Computed values

Within r2SCAN+rVV10, RhPtTe2 (R3m) is found to have an unscreened free-electron (Drude) plasma energy of 6.00 eV, a lowest unscreened intraband plasma energy over electric-field directions of 4.36 eV, a lowest volume plasmon energy Ep of 18.26 eV, a LSPR quality factor −ε′/ε″ (λ = 633 nm) of 0.31, a solar absorptance of an opaque sample of 34 % and a visible light transmittance of a 10 nm film of 25 %.

Within r2SCAN+rVV10, ZnLa3O (Cmcm) is found to have an unscreened free-electron (Drude) plasma energy of 2.93 eV, a lowest unscreened intraband plasma energy over electric-field directions of 2.62 eV, a lowest volume plasmon energy Ep of 11.95 eV, a LSPR quality factor −ε′/ε″ (λ = 633 nm) of 0.68, a solar absorptance of an opaque sample of 35 % and a visible light transmittance of a 10 nm film of 30 %.

Mg6Zn5 (C2/m) was studied in DFT-r2SCAN, where its unscreened free-electron (Drude) plasma energy equals 6.32 eV, its lowest unscreened intraband plasma energy over electric-field directions equals 6.02 eV, its lowest volume plasmon energy Ep equals 11.45 eV, its LSPR quality factor −ε′/ε″ (λ = 633 nm) equals 1.4, its solar absorptance of an opaque sample equals 18 % and its visible light transmittance of a 10 nm film equals 18 %.

Within DFT-r2SCAN, MgAg8Au2 (C2/m) is found to have an unscreened free-electron (Drude) plasma energy of 7.49 eV, a lowest unscreened intraband plasma energy over electric-field directions of 7.38 eV, a LSPR quality factor −ε′/ε″ (λ = 633 nm) of 6.5, a solar absorptance of an opaque sample of 12 %, a visible light transmittance of a 10 nm film of 56 % and an energy width ΔE of the hyperbolic window of 0.00 eV.

Within DFT-r2SCAN, GaAgLaCa (F-43m) is found to have an unscreened free-electron (Drude) plasma energy of 4.16 eV, a lowest volume plasmon energy Ep of 11.07 eV, a LSPR quality factor −ε′/ε″ (λ = 633 nm) of 0.00, a solar absorptance of an opaque sample of 43 %, a visible light transmittance of a 10 nm film of 22 % and a mean imaginary part of the interband dielectric function from 800 to 2500 nm of 22.

Ir2TiY2 (C2/c) was studied in DFT-r2SCAN, where its unscreened free-electron (Drude) plasma energy equals 2.39 eV, its lowest unscreened intraband plasma energy over electric-field directions equals 2.13 eV, its lowest volume plasmon energy Ep equals 13.40 eV, its solar absorptance of an opaque sample equals 45 %, its visible light transmittance of a 10 nm film equals 27 % and its energy width ΔE of the hyperbolic window equals 0.00 eV.

Within DFT-r2SCAN, Sc5Ru4Rh (P4/mmm) is found to have an unscreened free-electron (Drude) plasma energy of 6.42 eV, a lowest unscreened intraband plasma energy over electric-field directions of 5.87 eV, a lowest volume plasmon energy Ep of 11.21 eV, a solar absorptance of an opaque sample of 40 %, a visible light transmittance of a 10 nm film of 36 % and an energy width ΔE of the hyperbolic window of 0.00 eV.

RhCaAsF (P4/nmm) was studied in DFT-r2SCAN, where its unscreened free-electron (Drude) plasma energy equals 3.26 eV, its lowest unscreened intraband plasma energy over electric-field directions equals 0.25 eV, its lowest volume plasmon energy Ep equals 12.23 eV, its solar absorptance of an opaque sample equals 63 %, its visible light transmittance of a 10 nm film equals 44 % and its energy width ΔE of the hyperbolic window equals 0.52 eV.

ZnAuAgBa (R3m) was studied in DFT-r2SCAN, where its unscreened free-electron (Drude) plasma energy equals 4.97 eV, its lowest unscreened intraband plasma energy over electric-field directions equals 3.13 eV, its lowest volume plasmon energy Ep equals 7.38 eV, its LSPR quality factor −ε′/ε″ (λ = 633 nm) equals 1.1, its solar absorptance of an opaque sample equals 34 % and its visible light transmittance of a 10 nm film equals 45 %.

Within DFT-r2SCAN, CrW4V (P4/mmm) is found to have an unscreened free-electron (Drude) plasma energy of 6.51 eV, a lowest unscreened intraband plasma energy over electric-field directions of 6.42 eV, a solar absorptance of an opaque sample of 37 %, a visible light transmittance of a 10 nm film of 15 %, an energy width ΔE of the hyperbolic window of 0.00 eV and a mean imaginary part of the interband dielectric function from 800 to 2500 nm of 33.

CoV6Si (Pm-3) was studied in DFT-r2SCAN, where its unscreened free-electron (Drude) plasma energy equals 2.56 eV, its lowest unscreened intraband plasma energy over electric-field directions equals 2.44 eV, its lowest volume plasmon energy Ep equals 19.65 eV, its LSPR quality factor −ε′/ε″ (λ = 633 nm) equals 0.30, its solar absorptance of an opaque sample equals 33 % and its visible light transmittance of a 10 nm film equals 14 %.

Within DFT-r2SCAN, Rh2La2Ge (C2/c) is found to have an unscreened free-electron (Drude) plasma energy of 2.54 eV, a lowest unscreened intraband plasma energy over electric-field directions of 2.31 eV, a lowest volume plasmon energy Ep of 12.14 eV, a solar absorptance of an opaque sample of 46 %, a visible light transmittance of a 10 nm film of 24 % and an energy width ΔE of the hyperbolic window of 0.00 eV.

Within DFT-r2SCAN, Co2KAs2 (I4/mmm) is found to have an unscreened free-electron (Drude) plasma energy of 3.14 eV, a lowest unscreened intraband plasma energy over electric-field directions of 1.49 eV, a lowest volume plasmon energy Ep of 11.55 eV, a LSPR quality factor −ε′/ε″ (λ = 633 nm) of 0.17, a solar absorptance of an opaque sample of 57 % and a visible light transmittance of a 10 nm film of 42 %.

LaCu3Si (Cmcm) was studied in DFT-r2SCAN, where its unscreened free-electron (Drude) plasma energy equals 3.67 eV, its lowest unscreened intraband plasma energy over electric-field directions equals 3.43 eV, its lowest volume plasmon energy Ep equals 13.57 eV, its LSPR quality factor −ε′/ε″ (λ = 633 nm) equals 0.77, its solar absorptance of an opaque sample equals 39 % and its visible light transmittance of a 10 nm film equals 41 %.

Within r2SCAN+rVV10, Y5Te5Se2 (C2/m) is found to have an unscreened free-electron (Drude) plasma energy of 1.87 eV, a lowest unscreened intraband plasma energy over electric-field directions of 0.96 eV, a lowest volume plasmon energy Ep of 16.01 eV, a solar absorptance of an opaque sample of 73 %, a visible light transmittance of a 10 nm film of 71 % and an energy width ΔE of the hyperbolic window of 0.40 eV.

Zn4Au (I4/m) was studied in DFT-r2SCAN, where its unscreened free-electron (Drude) plasma energy equals 8.17 eV, its lowest unscreened intraband plasma energy over electric-field directions equals 8.05 eV, its lowest volume plasmon energy Ep equals 11.66 eV, its LSPR quality factor −ε′/ε″ (λ = 633 nm) equals 1.3, its solar absorptance of an opaque sample equals 18 % and its visible light transmittance of a 10 nm film equals 17 %.